Within PBE, Bi substituting for Sn in SnGeSiN4 in Cm (1 in 4) is found to have a unit-cell edge length a of 10.35 angstrom, a unit-cell parameter b of 6.054 angstrom, a c-axis length of 6.007 angstrom, a mean distance between the dopant and its 6 nearest neighbours of 2.239 angstrom and a change in average atomic volume of 2.618 %.